First-principles data

bare (10-10) surface of GaN, ordered monolayer of the phosphonic acid C18H39O3P (R-PO(OH)2 → RPO3H* + H*, R = octadecyl, H* on a surface anion), 2.43 molecules per nm², 2 per cell / BEEF-vdW on rev-vdW-DF2 geometries (remark: not checked against measurements; protons moved, so the layer isn't quite the equation's product) / average reaction energy per adsorbate (uncoated surface and gas as reference, negative = favourable) -5.99 eV
bare (110) surface of RuAl, ordered monolayer of the thiol C11H24S (R-SH → RS* + ½ H2, R = undecyl), 3.19 molecules per nm², 2 per cell / BEEF-vdW on rev-vdW-DF2 geometries (remark: not checked against measurements; r2SCAN+rVV10's magnetism here may be an artefact) / average reaction energy per adsorbate (uncoated surface and gas as reference, negative = favourable) -2.49 eV / Φ_bare 4.91 eV
clean rutile GeO₂(110), ordered monolayer of the amine C8H19N (R-NH2 → RNH2*, R = octyl), 3.74 molecules per nm², 2 per cell / optB88-vdW on rev-vdW-DF2 geometries (remark: not checked against measurements; sensitive to the slab's thickness) / average reaction energy per adsorbate (uncoated surface and gas as reference, negative = favourable) -2.45 eV
bare (10-10) surface of AlN, ordered monolayer of the phosphonic acid C6H2F5O3P (R-PO(OH)2 → RPO3H* + H*, R = pentafluorophenyl, H* on a surface anion), 2.59 molecules per nm², 2 per cell / BEEF-vdW on rev-vdW-DF2 geometries (remark: not checked against measurements; protons moved, so the layer isn't quite the equation's product) / average reaction energy per adsorbate (uncoated surface and gas as reference, negative = favourable) -6.50 eV
clean palladium (111) surface, ordered monolayer of the carboxylic acid C7H6O2 (R-COOH → RCOO* + ½ H2, R = phenyl), 3.81 molecules per nm², 2 per cell / BEEF-vdW on rev-vdW-DF2 geometries (remark: not checked against measurements; r2SCAN+rVV10's magnetism here may be an artefact) / average reaction energy per adsorbate (uncoated surface and gas as reference, negative = favourable) -0.26 eV / Φ_bare 5.48 eV
bare (100) surface of TiC, ordered monolayer of the phosphonic acid C6H7O3P (R-PO(OH)2 → RPO3H* + ½ H2, R = phenyl), 3.06 molecules per nm², 2 per cell / BEEF-vdW on rev-vdW-DF2 geometries (remark: not checked against measurements) / average reaction energy per adsorbate (uncoated surface and gas as reference, negative = favourable) -1.58 eV / Φ_bare 4.65 eV
bare NiAl(110), ordered monolayer of the carboxylic acid C12H22O2 (R-COOH → RCOO* + ½ H2, R = undec-10-enyl), 3.46 molecules per nm², 2 per cell / rev-vdW-DF2 (remark: not checked against measurements) / average reaction energy per adsorbate (uncoated surface and gas as reference, negative = favourable) -2.28 eV / monolayer formation energy per unit area from the uncoated surface and the gas (negative if favourable) -7.9 eV/nm² / Φ_bare 4.89 eV
clean aluminum (111) surface, ordered monolayer of the phosphonic acid C6H2F5O3P (R-PO(OH)2 → RPO3H* + ½ H2, R = pentafluorophenyl), 3.63 molecules per nm², 2 per cell / BEEF-vdW on rev-vdW-DF2 geometries (remark: not checked against measurements; a thicker slab binds a little more weakly) / average reaction energy per adsorbate (uncoated surface and gas as reference, negative = favourable) -2.57 eV
clean rutile SnO₂(110), ordered monolayer of the thiol C11H22S (R-SH → RS* + H*, R = undec-10-enyl, H* on a surface anion), 4.66 molecules per nm², 2 per cell / optB88-vdW on rev-vdW-DF2 geometries (remark: not checked against measurements; sensitive to the slab's thickness) / average reaction energy per adsorbate (uncoated surface and gas as reference, negative = favourable) -2.42 eV
clean rutile TiO₂(110), ordered monolayer of the amine C4H11N (R-NH2 → RNH2*, R = butyl), 5.23 molecules per nm², 2 per cell / optB88-vdW on rev-vdW-DF2 geometries (remark: not checked against measurements; sensitive to the slab's thickness; not every molecule is bonded to the surface) / average reaction energy per adsorbate (uncoated surface and gas as reference, negative = favourable) -1.42 eV
clean rhenium (0001) surface, ordered monolayer of the phosphonic acid C4H11O3P (R-PO(OH)2 → RPO3H* + ½ H2, R = butyl), 3.81 molecules per nm², 1 per cell / optB88-vdW on rev-vdW-DF2 geometries (remark: not checked against measurements) / average reaction energy per adsorbate (uncoated surface and gas as reference, negative = favourable) -2.67 eV
clean iridium (111) surface, ordered monolayer of the alcohol C8H18O (R-OH → RO* + ½ H2, R = octyl), 3.93 molecules per nm², 1 per cell / rev-vdW-DF2 (remark: not checked against measurements; a thicker slab probably binds a little more strongly) / average reaction energy per adsorbate (uncoated surface and gas as reference, negative = favourable) -0.64 eV / monolayer formation energy per unit area from the uncoated surface and the gas (negative if favourable) -2.5 eV/nm²
bare Ag(111), ordered monolayer of the alcohol C10H5F17O (R-OH → RO* + ½ H2, R = 1H,1H,2H,2H-perfluorodecyl), 2.32 molecules per nm², 1 per cell / r²SCAN+rVV10 on rev-vdW-DF2 geometries (remark: not checked against measurements) / average reaction energy per adsorbate (uncoated surface and gas as reference, negative = favourable) -0.77 eV / Φ_bare 4.52 eV
bare tetragonal SrTiO3(001), TiO2-ended, ordered monolayer of the amine C12H27N (R-NH2 → RNH2*, R = dodecyl), 4.95 molecules per nm², 3 per cell / r²SCAN+rVV10 on rev-vdW-DF2 geometries (remark: not checked against measurements) / average reaction energy per adsorbate (uncoated surface and gas as reference, negative = favourable) -2.07 eV
bare α-Al2O3(0001), ordered monolayer of the phosphonic acid C11H26NO3P (R-PO(OH)2 → RPO3H* + H*, R = 11-aminoundecyl, H* on a surface anion), 5.11 molecules per nm², 1 per cell / optB88-vdW on rev-vdW-DF2 geometries (remark: not checked against measurements; protons moved, so the layer isn't quite the equation's product; includes a rearrangement of the surface) / average reaction energy per adsorbate (uncoated surface and gas as reference, negative = favourable) -4.90 eV
clean gold (111) surface, ordered monolayer of the sulfonic acid C6H6O3S (R-SO3H → RSO3* + ½ H2, R = phenyl), 3.92 molecules per nm², 2 per cell / r²SCAN+rVV10 on rev-vdW-DF2 geometries (remark: not checked against measurements; without the herringbone reconstruction) / average reaction energy per adsorbate (uncoated surface and gas as reference, negative = favourable) -0.60 eV / Φ_bare 5.30 eV
bare θ-TaN(0001), ending in Ta, ordered monolayer of the thiol C4H10S (R-SH → RS* + ½ H2, R = butyl), 5.38 molecules per nm², 2 per cell / rev-vdW-DF2 (remark: not checked against measurements; the uncoated surface has a lower, rebuilt form) / average reaction energy per adsorbate (uncoated surface and gas as reference, negative = favourable) -2.91 eV / monolayer formation energy per unit area from the uncoated surface and the gas (negative if favourable) -15.7 eV/nm²
bare Cu(100), ordered monolayer of C6H6O (R-OH → RO* + ½ H2, R = phenyl), 3.94 molecules per nm², 2 per cell / optB88-vdW on rev-vdW-DF2 geometries (remark: not checked against measurements) / average reaction energy per adsorbate (uncoated surface and gas as reference, negative = favourable) -0.99 eV
unmodified ZrO₂(-111) in the monoclinic phase, ordered monolayer of the phosphonic acid C12H11O3P (R-PO(OH)2 → RPO3H* + H*, R = biphenyl-4-yl, H* on a surface anion), 2.25 molecules per nm², 1 per cell / rev-vdW-DF2 (remark: not checked against measurements; protons moved, so the layer isn't quite the equation's product) / average reaction energy per adsorbate (uncoated surface and gas as reference, negative = favourable) -3.64 eV / monolayer formation energy per unit area from the uncoated surface and the gas (negative if favourable) -8.2 eV/nm²
clean nickel (111) surface, ordered monolayer of the sulfonic acid C4H10O3S (R-SO3H → RSO3* + ½ H2, R = butyl), 4.81 molecules per nm², 1 per cell / rev-vdW-DF2 (remark: not checked against measurements) / average reaction energy per adsorbate (uncoated surface and gas as reference, negative = favourable) -1.34 eV / monolayer formation energy per unit area from the uncoated surface and the gas (negative if favourable) -6.4 eV/nm² / Φ_bare 5.36 eV
bare CoSi2(111), ending in a Si-Co-Si trilayer, ordered monolayer of the amine C10H6F17N (R-NH2 → RNH2*, R = 1H,1H,2H,2H-perfluorodecyl), 2.73 molecules per nm², 1 per cell / BEEF-vdW on rev-vdW-DF2 geometries (remark: not checked against measurements) / average reaction energy per adsorbate (uncoated surface and gas as reference, negative = favourable) -1.49 eV / Φ_bare 5.36 eV
clean tungsten (110) surface, ordered monolayer of the thiol C11H25NS (R-SH → RS* + ½ H2, R = 11-aminoundecyl), 3.54 molecules per nm², 1 per cell / optB88-vdW on rev-vdW-DF2 geometries (remark: not checked against measurements) / average reaction energy per adsorbate (uncoated surface and gas as reference, negative = favourable) -3.67 eV
clean molybdenum (110) surface, ordered monolayer of C6H6O (R-OH → RO* + ½ H2, R = phenyl), 3.58 molecules per nm², 1 per cell / BEEF-vdW on rev-vdW-DF2 geometries (remark: not checked against measurements; a ring has leant over, and binds through its carbons) / average reaction energy per adsorbate (uncoated surface and gas as reference, negative = favourable) -1.22 eV
clean platinum (111) surface, ordered monolayer of the sulfonic acid C12H26O3S (R-SO3H → RSO3* + ½ H2, R = dodecyl), 4.28 molecules per nm², 2 per cell / rev-vdW-DF2 (remark: not checked against measurements; includes a rearrangement of the surface) / average reaction energy per adsorbate (uncoated surface and gas as reference, negative = favourable) -1.33 eV / monolayer formation energy per unit area from the uncoated surface and the gas (negative if favourable) -5.7 eV/nm²
bare RuO2(110), ordered monolayer of the carboxylic acid C13H26O2 (R-COOH → RCOO* + H*, R = dodecyl, H* on a surface anion), 5.1 molecules per nm², 2 per cell / BEEF-vdW on rev-vdW-DF2 geometries (remark: not checked against measurements; r2SCAN+rVV10's magnetism here may be an artefact; not every molecule is bonded to the surface; protons moved, so the layer isn't quite the equation's product; without spin, though the layer may be magnetic) / average reaction energy per adsorbate (uncoated surface and gas as reference, negative = favourable) -2.23 eV
clean titanium (0001) surface, ordered monolayer of the phosphonic acid C4H11O3P (R-PO(OH)2 → RPO3H* + ½ H2, R = butyl), 4.49 molecules per nm², 1 per cell / rev-vdW-DF2 (remark: not checked against measurements; r2SCAN+rVV10's magnetism here may be an artefact; without spin, though the layer may be magnetic) / average reaction energy per adsorbate (uncoated surface and gas as reference, negative = favourable) -4.12 eV / monolayer formation energy per unit area from the uncoated surface and the gas (negative if favourable) -18.5 eV/nm²
clean ruthenium (0001) surface, ordered monolayer of the carboxylic acid C7HF5O2 (R-COOH → RCOO* + ½ H2, R = pentafluorophenyl), 2.65 molecules per nm², 1 per cell / r²SCAN+rVV10 on rev-vdW-DF2 geometries (remark: not checked against measurements) / average reaction energy per adsorbate (uncoated surface and gas as reference, negative = favourable) -1.93 eV / Φ_bare 5.17 eV
uncoated wurtzite-phase ZnO (10-10), ordered monolayer of the amine C6H7N (R-NH2 → RNH2*, R = phenyl), 2.98 molecules per nm², 1 per cell / rev-vdW-DF2 (remark: not checked against measurements) / average reaction energy per adsorbate (uncoated surface and gas as reference, negative = favourable) -1.65 eV / monolayer formation energy per unit area from the uncoated surface and the gas (negative if favourable) -4.9 eV/nm²
hydroxylated monoclinic HfO₂(-111) with 2.3 terminal and 2.3 bridging OH per nm², ordered monolayer of the aminosilane C22H49NSi (O-H* + R-SiMe2(NMe2) → O-SiMe2R* + HNMe2, R = octadecyl), 2.29 molecules per nm², 1 per cell / r²SCAN+rVV10 on rev-vdW-DF2 geometries (remark: not checked against measurements) / average reaction energy per adsorbate (uncoated surface and gas as reference, negative = favourable) -2.47 eV
uncoated beta-Ga₂O₃(010), ordered monolayer of the thiol C4H10S (R-SH → RS* + H*, R = butyl, H* on a surface anion), 4.37 molecules per nm², 3 per cell / r²SCAN+rVV10 on rev-vdW-DF2 geometries (remark: not checked against measurements; the uncoated surface has a lower, rebuilt form) / average reaction energy per adsorbate (uncoated surface and gas as reference, negative = favourable) -2.41 eV
clean rhodium (111) surface, ordered monolayer of the carboxylic acid C3H6O2 (R-COOH → RCOO* + ½ H2, R = ethyl), 4.02 molecules per nm², 1 per cell / rev-vdW-DF2 (remark: not checked against measurements) / average reaction energy per adsorbate (uncoated surface and gas as reference, negative = favourable) -1.02 eV / monolayer formation energy per unit area from the uncoated surface and the gas (negative if favourable) -4.1 eV/nm² / Φ_bare 5.46 eV
(111) face of Si with one Si–H bond per top-layer atom, ordered monolayer of the alkene C8H7F9 (Si-H* + R-CH=CH2 → Si-CH2CH2R*, R = 1H,1H,2H,2H-perfluorohexyl), 3.13 molecules per nm², 2 per cell / r²SCAN+rVV10 on rev-vdW-DF2 geometries (remark: not checked against measurements) / average reaction energy per adsorbate (uncoated surface and gas as reference, negative = favourable) -1.97 eV